First-principles data

compound & space group & system & functional & result \\
\hline
trigonal CGa3N3Si & P3m1 & neutral N monovacancy & r²SCAN & vacancy-induced change in total magnetic moment 1 μB \\
rhombohedral In2NSc2 & R-3m & - & r²SCAN & formation enthalpy -1.05 eV per atom \\
tetragonal Ba4O10Zr3 (001) surface & I4/mmm & - & the study of adsorption in HSE06+D4 (starting from r²SCAN's structures) & ΔE_ads of F (HSE06-D4) 0.861 eV \\
trigonal Ca2Ga3Ge & P3m1 & - & r²SCAN+rVV10 & area-weighted mean surface energy from the Wulff construction 0.965 J m⁻²; percentage of total facet area from the dominant form in the equilibrium morphology 45 %; Wulff shape flatness 1.12; elongation of the equilibrium crystal shape 1; degree of sphericity of the equilibrium crystal habit 0.92; formation energy E_f of 5 nm NPs -0.427 eV per atom \\
orthorhombic P3YZr2 & Immm & - & r²SCAN & formation enthalpy -1.62 eV per atom \\
LuAuAl & Pnma & neutral Al vacancy & r²SCAN & vacancy-induced change in total magnetic moment 0.00 μB \\
trigonal GeNi7O16 & P-3m1 & - & r²SCAN+U+rVV10 & magnetization M 0.00 μB/atom \\
orthorhombic BaK4O26Si4Ta6 & Amm2 & Ga atom occupying a Ta lattice site & r²SCAN, against HSE06's band edges & depth ΔE of the deepest defect level from the closer of E_c and E_v 1.54 eV \\
Ag2HgSiSeS3 & Cm & As on S's site & the study of a defect in DD-RSH-CAM (with r²SCAN's lattice and size correction) & E_C − E_D (DD-RSH-CAM) 1.32 eV; DD-RSH-CAM acceptor ionisation energy of the defect, measured from the valence band edge 1.01 eV; depth of the deepest CTL from the closest band edge (DD-RSH-CAM functional) 0.69 eV \\
tetragonal CdIn2Se4 (103) surface & I-42m & - & r²SCAN & ionization potential (IP) 6.29 eV \\
triclinic Bi16La16O47Se & P1 & - & B3LYP & formation enthalpy -2.41 eV per atom \\
tetragonal Cl8PbSr3 & I4/mmm & - & HSE & calculated E_g 5.42 eV \\